DFT results

Formula; Space group; Method; Result
orthorhombic In2PAs; Pmc2_1; GFN1-xTB (tight binding); volume 27 Å^3/atom
tetragonal HfTi3Ir2Al16; I4mm; DFT (r2SCAN); "D_calc 5.310 g/cm3; avg. NN distance rNN 2.658 Å; a-axis lattice constant 5.796 Å; unit-cell edge length c 21.19 Å; average distance between Hf and its 12 nearest neighbours 2.875 Å; average distance between Ti and its 12 nearest neighbours 2.846 Å"